When orthorhombic nickel monoboride(0 0 1) (space group Cmcm, orthorhombic) (5.9 Å slab) is calculated with PBEsol, the density of states within about 0.2 eV of the Fermi level is 0.321 states/eV per atom.

We ran PBEsol on tetragonal RuNiAl2(1 1 0) (space group P4/mmm, tetragonal) (4.2 Å slab) and found that its density of states within about 0.2 eV of the Fermi level is 0.754 states/eV per atom.

We ran LDA on hexagonal close-packed ruthenium(0001) (10.7 Å slab) and found that its density of states within about 0.2 eV of the Fermi level is 1.125 states/eV per atom.

When L21 TiRu2Al(1 1 0) (8.5 Å slab) is calculated with PBE, the density of states within about 0.2 eV of the Fermi level is 0.698 states/eV per atom.

We ran PBEsol on monoclinic ZrTiSi2(0 1 0) (space group P2_1/m, monoclinic) (3.7 Å slab) and found that its density of states within about 0.2 eV of the Fermi level is 0.755 states/eV per atom.

We ran r2SCAN+D3(BJ)-ATM+SOC on a (110) film of HfSi2 (about 11 Å thick, with Nb for the outermost Hf) and found that its density of states within about 0.2 eV of the Fermi level is 0.413 states/eV per atom.

We ran PBE+D3(BJ) on VSn2S6 (space group C2/m) and found that its density of states within about 0.2 eV of the Fermi level is 0.411 states/eV per atom, its spin polarisation near the Fermi level is 84.02 % and its largest spin moment on one atom is 1.083 μB.

We ran r²SCAN on tetragonal gold dioxide(0 0 1) (space group I4_1/amd, tetragonal) (11.8 Å slab) and found that its density of states within about 0.2 eV of the Fermi level is 0.703 states/eV per atom.

We ran LDA on rock-salt indium nitride(0 0 1) (14.0 Å slab) and found that its density of states within about 0.2 eV of the Fermi level is 0.179 states/eV per atom.

We ran PW91 on B2 nickel monoaluminide(1 1 0) (space group Pm-3m, cubic) (12.1 Å slab) and found that its density of states within about 0.2 eV of the Fermi level is 0.471 states/eV per atom.

We ran PBEsol on trigonal Li2AlGa2As(11-20) (space group P3m1, trigonal) (8.5 Å slab) and found that its density of states within about 0.2 eV of the Fermi level is 0.156 states/eV per atom.

When orthorhombic YTaSi2(0 1 0) (space group Pmc2_1, orthorhombic) (15.9 Å slab) is calculated with PBEsol, the density of states within about 0.2 eV of the Fermi level is 0.488 states/eV per atom.

When cubic silver (space group Fm-3m, cubic) is calculated with RPBE+D3, the density of states within about 0.2 eV of the Fermi level is 0.274 states/eV per atom and the mean Fermi velocity is 13.96 10⁵ m/s.

We ran PBEsol on orthorhombic CoNiGeSi (space group Pmc2_1, orthorhombic) and found that its density of states within about 0.2 eV of the Fermi level is 0.335 states/eV per atom.

We ran LDA on monoclinic Pd2PtCo3O6(1 0 0) (space group C2/m, monoclinic) (6.3 Å slab) and found that its density of states within about 0.2 eV of the Fermi level is 0.724 states/eV per atom.

When rock-salt lutetium monosulfide(1 1 0) (11.3 Å slab) is calculated with PBE (remark: doubtful), the density of states within about 0.2 eV of the Fermi level is 0.467 states/eV per atom.

When the (100) surface of LaCu2Ge2 (space group I4/mmm) (6.3 Å film) is calculated with PBE, the density of states within about 0.2 eV of the Fermi level is 0.562 states/eV per atom.

When a two-dimensional crystal of trigonal titanium disulfide (space group P-3m1, trigonal) (3-layer) is calculated with RPBE (remark: doubtful), the density of states within about 0.2 eV of the Fermi level is 0.142 states/eV per atom.

We ran PBEsol on monoclinic WGeSi(0 0 1) (space group C2/m, monoclinic) (18.1 Å slab) and found that its density of states within about 0.2 eV of the Fermi level is 0.363 states/eV per atom.

We ran LDA on 1T-platinum diselenide and found that its density of states within about 0.2 eV of the Fermi level is 0.252 states/eV per atom.

When fcc cobalt(1 1 0) (6.2 Å slab) is calculated with PBEsol, the density of states within about 0.2 eV of the Fermi level is 1.244 states/eV per atom, the spin polarisation near the Fermi level is -74.88 % and the largest spin moment on one atom is 1.879 μB.

We ran PBEsol on the (0001) surface of hcp Pb (space group P63/mmc) (5.8 Å film) and found that its density of states within about 0.2 eV of the Fermi level is 0.503 states/eV per atom.

When tetragonal cesium superoxide(1 0 0) (space group I4/mmm, tetragonal) (11.2 Å slab) is calculated with PBE, the density of states within about 0.2 eV of the Fermi level is 2.252 states/eV per atom.

We ran PBEsol on tetragonal Hf2Pd(1 0 0) (space group I4/mmm, tetragonal) (4.9 Å slab) and found that its density of states within about 0.2 eV of the Fermi level is 1.000 states/eV per atom.